Simulation summary

1. Ba3Sc2Bi4 (C2/m): r²SCAN average bond length from Sc to its 4 closest atoms 2.952 angstrom
2. Y16Sc3Al5O36 (P1): GGA-PBEsol average bond length from Sc to its 4 closest atoms 1.936 angstrom
3. Ga2ScIn3N6 (P1): HSE06 average bond length from Sc to its 4 closest atoms 2.094 angstrom